Within r²SCAN, HgLi<sub>2</sub>SiSSe<sub>3</sub> (Cm) is found to have an electron band mass of 0.20 m_0.